Relaxed structures from a DFT study of interstitial Cu at the Sb core of the 30° Shockley partial in GaSb (F-43m)

They can include metastable forms and reference structures, such as a clean host or a free molecule. Learned potentials proposed many of the starting structures, and made any amorphous part.

The defect in the dipole's cell (CuGa288Sb288, charge +1), relaxed in r2SCAN:
577
Lattice="23.1983 -21.2788 1.0439 21.9976 21.2788 -0.9209 0 0 17.3492" pbc="T T T"
Sb 13.526 10.185 -0.386
Ga 31.082 11.089 -0.318
Sb 18.604 6.635 -0.198
Sb 26.136 6.63 -0.167
Ga 21.114 7.509 -0.165
Ga 28.631 7.514 -0.224
Sb 21.088 10.167 -0.18
Sb 28.599 10.17 -0.233
Ga 23.594 11.047 -0.177
Ga 16.047 11.055 -0.249
Sb 16.074 13.72 -0.219
Ga 26.101 14.591 -0.177
Sb 23.714 3.087 -0.079
Ga 18.668 3.978 -0.125
Ga 26.208 3.974 -0.106
Sb 23.599 13.706 -0.14
Ga 18.594 14.595 -0.148
Sb 26.135 17.247 -0.094
Sb 18.661 17.254 -0.055
Ga 16.36 0.445 0.047
Ga 21.181 18.152 -0.032
Sb 13.886 -0.469 0.118
Ga 9.593 -0.224 0.119
Ga 23.837 0.433 0.053
Ga 14.019 -3.12 0.286
Ga 29.073 -3.098 0.267
Sb 31.7 -7.507 0.437
Sb 34.232 -3.88 0.436
Ga 11.575 -6.695 0.474
Ga 34.216 -6.568 0.538
Sb 11.557 -4.053 0.451
Sb 9.075 -7.552 0.631
Ga 6.626 -3.117 0.767
Ga 36.776 -3.041 0.931
Sb 6.798 -0.446 0.894
Ga 4.313 0.487 1
Sb 44.585 -0.46 1.193
Ga 42.112 0.447 1.261
Sb 4.609 3.129 1.307
Sb 36.938 -0.396 1.418
Ga 7.173 3.992 1.366
Sb 7.197 6.653 1.494
Ga 37.324 4.055 1.627
Sb 37.363 6.694 1.663
Ga 9.732 7.499 1.692
Sb 12.354 3.067 1.838
Sb 34.838 3.219 1.83
Ga 32.367 7.574 1.798
Sb 32.344 10.215 1.82
Ga 12.263 11.097 1.756
Sb 14.815 6.64 1.867
Sb 29.893 6.641 1.934
Sb 17.315 10.178 1.933
Ga 27.343 11.041 1.946
Ga 14.866 3.979 1.954
Ga 29.955 3.983 2.006
Sb 22.376 6.625 2.012
Ga 17.332 7.517 1.957
Ga 24.877 7.505 2.003
Sb 24.845 10.161 1.989
Ga 19.829 11.054 1.986
Sb 19.845 13.714 2.024
Sb 27.332 13.694 1.98
Ga 22.356 14.599 2.039
Sb 32.526 -0.438 2.13
Sb 19.942 3.091 2.066
Sb 27.47 3.091 2.065
Ga 22.445 3.969 2.077
Sb 22.411 17.259 2.131
Ga 24.921 18.158 2.099
Sb 25.139 -0.454 2.21
Ga 20.079 0.439 2.226
Ga 27.63 0.435 2.169
Sb 17.584 -0.446 2.257
Ga 12.731 0.47 2.31
Sb 20.27 -18.167 2.389
Ga 22.776 -17.269 2.352
Sb 22.846 -14.613 2.439
Ga 25.358 -13.729 2.449
Ga 22.84 -6.643 2.443
Sb 22.777 -3.987 2.369
Ga 17.745 -3.099 2.385
Ga 25.281 -3.108 2.376
Ga 17.857 -13.708 2.499
Sb 17.862 -11.057 2.521
Sb 25.381 -11.069 2.48
Ga 20.361 -10.178 2.477
Ga 27.897 -10.192 2.528
Sb 20.337 -7.523 2.455
Sb 27.887 -7.531 2.498
Ga 15.311 -6.65 2.524
Sb 15.26 -3.996 2.462
Sb 30.36 -3.982 2.479
Ga 32.868 -3.056 2.532
Ga 12.844 -10.183 2.641
Sb 12.816 -7.531 2.649
Ga 30.402 -6.643 2.579
Sb 10.321 -0.585 2.575
Sb 32.952 -11.098 2.691
Sb 35.482 -7.502 2.742
Ga 10.315 -3.243 2.657
Ga 34.813 0.706 2.667
Ga 7.827 -6.707 2.83
Sb 7.826 -4.064 2.899
Ga 38.012 -6.656 2.983
Sb 38.068 -3.994 3.075
Ga 40.614 -3.13 3.165
Sb 3.106 -0.45 3.185
Ga 7.943 0.483 3.188
Ga 0.615 0.452 3.27
Sb 40.885 -0.475 3.41
Ga 38.419 0.391 3.52
Sb 8.4 3.097 3.581
Sb 38.546 3.082 3.739
Ga 36.115 7.574 3.842
Ga 10.987 3.876 3.941
Sb 10.992 6.571 3.903
Ga 33.634 4.174 3.988
Sb 33.596 6.782 3.979
Ga 13.513 7.496 4.009
Sb 13.519 10.177 3.954
Ga 31.098 11.057 4.019
Sb 18.602 6.631 4.141
Ga 28.639 7.518 4.11
Sb 28.601 10.17 4.104
Ga 16.04 11.057 4.09
Sb 16.062 13.725 4.123
Sb 16.157 3.089 4.163
Sb 31.216 3.093 4.158
Ga 18.668 3.974 4.216
Ga 26.209 3.969 4.229
Sb 26.144 6.626 4.167
Ga 21.112 7.507 4.174
Sb 21.088 10.166 4.156
Ga 23.594 11.048 4.161
Sb 23.602 13.707 4.198
Ga 18.585 14.595 4.196
Ga 26.104 14.593 4.167
Sb 26.145 17.253 4.25
Ga 31.286 0.41 4.309
Sb 23.717 3.086 4.255
Sb 18.643 17.256 4.296
Ga 21.162 18.153 4.311
Sb 21.387 -0.45 4.383
Sb 28.816 -0.456 4.389
Ga 16.333 0.444 4.433
Ga 23.876 0.433 4.367
Sb 24.014 -18.162 4.515
Ga 26.539 -17.268 4.525
Sb 19.018 -3.99 4.55
Ga 21.511 -3.104 4.525
Ga 19.028 -17.273 4.573
Sb 19.094 -14.615 4.65
Sb 26.611 -14.608 4.622
Ga 21.595 -13.727 4.613
Sb 21.612 -11.069 4.643
Ga 24.119 -10.188 4.644
Sb 24.101 -7.53 4.62
Ga 19.079 -6.644 4.621
Sb 26.553 -3.997 4.567
Ga 14.012 -3.122 4.639
Ga 29.06 -3.102 4.61
Sb 13.844 -0.468 4.555
Ga 29.136 -13.727 4.693
Sb 29.166 -11.062 4.714
Ga 16.61 -10.178 4.697
Sb 16.584 -7.529 4.677
Ga 26.611 -6.654 4.651
Sb 14.117 -11.067 4.777
Ga 31.692 -10.181 4.832
Sb 31.704 -7.503 4.774
Ga 11.561 -6.666 4.845
Sb 34.249 -3.882 4.769
Ga 34.224 -6.568 4.872
Sb 11.532 -4.006 4.868
Sb 9.078 -7.575 4.976
Ga 6.652 -3.146 5.12
Ga 36.816 -3.083 5.247
Ga 34.896 0.702 5.18
Sb 6.804 -0.482 5.349
Ga 4.341 0.462 5.385
Sb 44.531 -0.456 5.544
Ga 42.046 0.447 5.634
Sb 37.177 -0.465 5.7
Sb 4.588 3.117 5.653
Ga 7.131 4.001 5.74
Sb 7.189 6.659 5.834
Ga 37.349 4.061 5.915
Sb 37.372 6.697 5.985
Ga 9.728 7.499 6.035
Sb 34.878 3.199 6.079
Ga 12.259 11.096 6.094
Sb 12.32 3.021 6.196
Sb 14.799 6.615 6.207
Ga 32.361 7.574 6.184
Sb 32.345 10.21 6.183
Ga 14.847 3.946 6.295
Ga 29.945 3.984 6.305
Sb 22.381 6.626 6.347
Sb 29.886 6.64 6.274
Ga 17.32 7.502 6.294
Ga 24.881 7.503 6.335
Sb 17.308 10.165 6.268
Sb 24.844 10.158 6.325
Ga 19.824 11.042 6.322
Ga 27.343 11.034 6.286
Sb 27.329 13.685 6.324
Sb 32.748 -0.38 6.414
Sb 19.955 3.091 6.401
Sb 27.463 3.088 6.405
Ga 22.454 3.971 6.413
Sb 19.842 13.703 6.358
Ga 22.351 14.591 6.374
Ga 24.909 18.154 6.437
Ga 20.143 0.441 6.54
Ga 27.583 0.433 6.546
Sb 22.405 17.25 6.461
Sb 17.668 -0.457 6.563
Sb 25.106 -0.459 6.568
Sb 20.256 -18.166 6.731
Ga 22.766 -17.268 6.694
Sb 22.775 -3.991 6.707
Ga 17.765 -3.112 6.714
Ga 25.277 -3.112 6.715
Sb 22.84 -14.61 6.778
Ga 17.864 -13.706 6.829
Ga 25.352 -13.723 6.79
Sb 25.381 -11.063 6.819
Ga 20.363 -10.179 6.814
Sb 20.337 -7.525 6.793
Sb 27.896 -7.519 6.837
Ga 22.838 -6.647 6.781
Sb 15.284 -4.015 6.79
Sb 30.382 -3.958 6.811
Ga 12.565 0.413 6.754
Sb 17.864 -11.058 6.856
Ga 27.898 -10.182 6.872
Ga 15.33 -6.668 6.855
Ga 30.414 -6.626 6.914
Ga 32.897 -3.017 6.854
Sb 32.948 -11.1 7.029
Ga 12.859 -10.232 6.961
Sb 12.851 -7.595 6.953
Sb 35.475 -7.502 7.084
Ga 10.308 -3.254 7.131
Ga 7.824 -6.725 7.169
Ga 38.003 -6.653 7.333
Sb 7.819 -4.087 7.266
Sb 38.045 -3.988 7.441
Ga 40.585 -3.115 7.513
Sb 3.057 -0.454 7.514
Ga 0.596 0.46 7.589
Ga 7.935 0.48 7.564
Sb 10.291 -0.67 7.771
Sb 40.764 -0.451 7.792
Ga 38.276 0.486 7.948
Sb 8.392 3.093 7.923
Sb 38.512 3.145 8.089
Sb 10.988 6.577 8.244
Ga 36.122 7.547 8.179
Ga 10.981 3.889 8.287
Ga 33.647 4.007 8.302
Sb 33.632 6.662 8.306
Ga 13.511 7.496 8.347
Sb 13.518 10.176 8.289
Sb 28.597 10.157 8.444
Ga 16.041 11.048 8.426
Ga 31.082 11.065 8.359
Sb 16.174 3.084 8.496
Sb 31.18 3.118 8.485
Ga 18.677 3.979 8.548
Sb 18.607 6.635 8.476
Sb 26.135 6.625 8.507
Ga 21.117 7.509 8.509
Ga 28.63 7.505 8.451
Sb 21.087 10.166 8.495
Ga 23.593 11.045 8.498
Sb 16.067 13.713 8.455
Sb 23.594 13.703 8.537
Ga 18.587 14.591 8.526
Ga 26.094 14.588 8.505
Ga 31.408 0.475 8.557
Sb 23.718 3.085 8.595
Ga 26.209 3.972 8.568
Sb 26.121 17.244 8.589
Sb 18.649 17.25 8.618
Ga 21.166 18.15 8.642
Sb 21.375 -0.453 8.736
Sb 28.914 -0.447 8.69
Ga 16.461 0.445 8.725
Ga 23.855 0.431 8.721
Sb 14.016 -0.488 8.81
Sb 24.009 -18.159 8.854
Ga 19.021 -17.267 8.918
Ga 26.533 -17.262 8.87
Sb 19.021 -3.996 8.89
Sb 26.561 -3.988 8.904
Ga 21.512 -3.108 8.863
Ga 29.072 -3.098 8.942
Sb 19.087 -14.609 8.991
Sb 26.606 -14.605 8.96
Ga 21.59 -13.725 8.954
Ga 29.133 -13.734 9.044
Sb 21.612 -11.066 8.982
Ga 16.607 -10.194 9.036
Ga 24.119 -10.185 8.984
Sb 16.585 -7.543 9.019
Sb 24.104 -7.526 8.959
Ga 19.078 -6.651 8.961
Ga 26.616 -6.648 8.99
Ga 14.042 -3.151 8.967
Sb 14.114 -11.089 9.119
Sb 29.164 -11.067 9.056
Sb 31.698 -7.504 9.114
Sb 34.231 -3.879 9.11
Ga 31.688 -10.183 9.171
Ga 11.614 -6.829 9.161
Ga 34.215 -6.566 9.213
Sb 11.629 -4.216 9.169
Sb 9.083 -7.582 9.313
Ga 6.612 -3.129 9.453
Ga 36.775 -3.039 9.605
Sb 6.648 -0.458 9.655
Ga 4.21 0.478 9.733
Sb 44.552 -0.461 9.862
Ga 42.088 0.45 9.931
Sb 4.574 3.118 9.998
Sb 36.941 -0.394 10.09
Ga 7.139 3.97 10.104
Sb 7.188 6.637 10.181
Ga 37.323 4.056 10.304
Sb 37.362 6.694 10.342
Ga 9.724 7.493 10.38
Ga 12.258 11.094 10.431
Sb 12.365 3.038 10.513
Sb 34.838 3.218 10.506
Sb 14.814 6.63 10.54
Ga 32.367 7.563 10.474
Sb 32.348 10.2 10.498
Ga 14.872 3.969 10.625
Sb 29.892 6.634 10.61
Ga 17.33 7.513 10.63
Sb 17.311 10.173 10.607
Ga 27.344 11.04 10.62
Sb 10.355 -0.682 10.732
Sb 19.953 3.092 10.739
Sb 27.468 3.088 10.741
Ga 22.451 3.972 10.75
Ga 29.954 3.978 10.681
Sb 22.38 6.627 10.686
Ga 24.88 7.505 10.676
Sb 24.846 10.16 10.663
Ga 19.825 11.049 10.66
Sb 19.837 13.709 10.699
Sb 27.337 13.691 10.654
Ga 22.345 14.592 10.714
Sb 32.525 -0.437 10.807
Ga 27.629 0.433 10.846
Sb 22.392 17.25 10.804
Ga 24.894 18.151 10.776
Sb 17.664 -0.456 10.923
Sb 25.137 -0.454 10.89
Ga 12.74 0.426 10.928
Ga 20.135 0.442 10.897
Ga 22.766 -17.265 11.033
Sb 22.778 -3.988 11.046
Sb 20.261 -18.165 11.065
Sb 22.84 -14.609 11.117
Ga 25.353 -13.727 11.132
Sb 20.337 -7.524 11.134
Ga 22.84 -6.644 11.12
Sb 15.295 -4.02 11.133
Ga 17.773 -3.111 11.055
Ga 25.281 -3.109 11.052
Ga 17.857 -13.71 11.176
Sb 17.861 -11.059 11.2
Sb 25.378 -11.067 11.159
Ga 20.361 -10.179 11.154
Ga 27.895 -10.194 11.215
Sb 27.885 -7.531 11.178
Ga 15.333 -6.673 11.195
Sb 30.358 -3.981 11.155
Ga 32.867 -3.055 11.207
Ga 12.867 -10.254 11.316
Sb 12.865 -7.624 11.324
Ga 30.4 -6.642 11.256
Ga 10.35 -3.282 11.288
Ga 34.814 0.706 11.343
Sb 32.946 -11.103 11.367
Sb 35.478 -7.504 11.416
Ga 7.832 -6.706 11.499
Sb 7.843 -4.067 11.57
Ga 38.009 -6.658 11.657
Sb 38.064 -3.995 11.749
Ga 40.609 -3.13 11.841
Ga 8.07 0.402 11.762
Sb 2.994 -0.461 11.873
Ga 0.536 0.46 11.955
Sb 40.881 -0.475 12.09
Ga 38.416 0.392 12.199
Sb 8.447 3.029 12.252
Sb 38.543 3.083 12.418
Ga 36.118 7.566 12.531
Ga 11.012 3.87 12.618
Sb 11 6.565 12.576
Sb 13.52 10.178 12.626
Ga 33.634 4.173 12.666
Sb 33.596 6.781 12.657
Ga 13.516 7.498 12.681
Ga 31.096 11.057 12.691
Sb 16.167 3.091 12.834
Sb 31.215 3.093 12.835
Sb 18.607 6.634 12.814
Sb 26.144 6.626 12.843
Ga 21.115 7.509 12.847
Ga 28.638 7.516 12.784
Sb 21.089 10.167 12.83
Sb 28.601 10.168 12.778
Ga 23.594 11.048 12.835
Ga 16.04 11.058 12.764
Sb 16.06 13.726 12.798
Ga 26.101 14.595 12.835
Sb 23.716 3.087 12.931
Ga 18.673 3.978 12.886
Ga 26.208 3.969 12.905
Sb 23.601 13.706 12.87
Ga 18.583 14.594 12.871
Sb 26.147 17.251 12.911
Ga 31.284 0.41 12.986
Sb 18.64 17.255 12.972
Ga 21.157 18.152 12.989
Sb 13.92 -0.472 13.14
Sb 28.814 -0.455 13.068
Sb 21.39 -0.448 13.077
Ga 16.384 0.445 13.055
Ga 23.878 0.434 13.052
Sb 24.004 -18.161 13.195
Ga 26.536 -17.268 13.222
Sb 19.023 -3.989 13.234
Sb 26.551 -3.995 13.245
Ga 21.515 -3.103 13.204
Ga 19.024 -17.272 13.252
Sb 19.091 -14.614 13.329
Sb 26.608 -14.61 13.304
Ga 21.591 -13.726 13.293
Sb 21.608 -11.067 13.322
Ga 24.116 -10.186 13.323
Sb 24.098 -7.528 13.299
Ga 26.608 -6.652 13.329
Ga 19.081 -6.644 13.303
Ga 14.026 -3.13 13.284
Ga 29.058 -3.102 13.287
Ga 29.141 -13.751 13.394
Sb 29.169 -11.078 13.396
Ga 16.61 -10.18 13.378
Sb 16.587 -7.53 13.364
Sb 31.703 -7.506 13.449
Sb 34.249 -3.883 13.444
Sb 14.121 -11.077 13.478
Ga 31.69 -10.185 13.51
Ga 11.588 -6.732 13.474
Ga 34.222 -6.57 13.547
Sb 11.578 -4.096 13.468
Sb 9.084 -7.577 13.644
Ga 6.639 -3.104 13.76
Ga 36.816 -3.084 13.923
Ga 34.898 0.7 13.857
Sb 6.808 -0.457 13.956
Ga 4.339 0.442 13.989
Sb 44.51 -0.458 14.241
Ga 42.03 0.447 14.324
Sb 4.611 3.092 14.323
Sb 37.178 -0.467 14.38
Ga 7.192 3.901 14.455
Sb 7.21 6.594 14.515
Ga 37.348 4.061 14.598
Sb 37.371 6.698 14.674
Ga 9.731 7.487 14.71
Sb 34.879 3.198 14.756
Ga 12.259 11.094 14.768
Sb 10.191 -0.621 14.924
Sb 12.351 3.03 14.866
Sb 14.812 6.63 14.878
Sb 29.886 6.644 14.95
Ga 32.36 7.581 14.86
Sb 17.314 10.173 14.942
Sb 32.344 10.219 14.859
Ga 14.855 3.966 14.964
Ga 29.946 3.987 14.981
Sb 22.38 6.627 15.022
Ga 17.328 7.511 14.965
Ga 24.882 7.506 15.01
Sb 24.847 10.162 14.999
Ga 19.829 11.047 14.996
Ga 27.346 11.043 14.957
Sb 19.847 13.707 15.032
Sb 27.338 13.696 14.989
Ga 22.356 14.594 15.047
Sb 32.748 -0.381 15.089
Sb 19.949 3.094 15.077
Sb 27.462 3.09 15.081
Ga 22.45 3.971 15.089
Sb 22.414 17.253 15.134
Ga 24.921 18.156 15.101
Sb 17.629 -0.447 15.247
Ga 20.114 0.442 15.225
Ga 27.581 0.434 15.226
Sb 25.102 -0.456 15.253
Ga 12.604 0.394 15.276
Sb 20.253 -18.167 15.409
Ga 22.762 -17.268 15.373
Sb 22.772 -3.988 15.389
Ga 17.755 -3.101 15.391
Ga 25.274 -3.11 15.393
Sb 22.839 -14.611 15.456
Ga 17.863 -13.704 15.509
Ga 25.352 -13.724 15.469
Sb 17.862 -11.054 15.54
Sb 25.381 -11.063 15.495
Ga 20.361 -10.176 15.494
Ga 27.899 -10.184 15.545
Sb 20.334 -7.522 15.476
Sb 27.896 -7.52 15.51
Ga 15.32 -6.653 15.532
Ga 22.836 -6.644 15.461
Sb 15.272 -3.998 15.464
Sb 30.383 -3.959 15.486
Ga 32.897 -3.018 15.53
Sb 12.835 -7.563 15.646
Ga 30.415 -6.627 15.589
Ga 10.319 -3.175 15.633
Sb 32.949 -11.108 15.701
Ga 12.853 -10.206 15.652
Sb 35.475 -7.504 15.758
Ga 7.829 -6.689 15.829
Sb 7.832 -4.048 15.902
Ga 38.003 -6.654 16.008
Cu 7.913 0.477 16.038
Sb 38.047 -3.989 16.117
Ga 40.587 -3.117 16.192
Sb 3.099 -0.452 16.162
Ga 0.626 0.454 16.265
Sb 40.764 -0.453 16.482
Ga 38.276 0.482 16.63
Sb 8.455 2.955 16.64
Sb 38.515 3.141 16.767
Ga 10.964 3.897 16.938
Sb 11.009 6.583 16.913
Ga 36.116 7.566 16.862
Ga 33.648 4.011 16.977
Sb 33.631 6.668 16.982
Ga 13.521 7.508 17.018
Ga 31.41 0.477 17.231
Sb 16.16 3.093 17.17
Sb 31.182 3.121 17.16
Sb 21.348 -0.449 17.421
Sb 28.917 -0.446 17.364
Sb 24.022 -18.163 17.523
Ga 26.549 -17.273 17.528
Ga 21.5 -3.103 17.542
Ga 19.022 -17.269 17.595
Sb 26.616 -14.612 17.63
Ga 21.591 -13.726 17.631
Sb 24.106 -7.525 17.634
Ga 19.067 -6.641 17.641
Sb 19.005 -3.985 17.571
Sb 26.562 -3.987 17.578
Sb 19.088 -14.61 17.667
Ga 29.145 -13.744 17.699
Sb 21.613 -11.067 17.658
Sb 29.169 -11.073 17.722
Ga 16.6 -10.18 17.715
Ga 24.12 -10.184 17.659
Sb 16.57 -7.527 17.7
Ga 26.617 -6.647 17.662
Sb 14.103 -11.064 17.81
Ga 31.692 -10.186 17.842
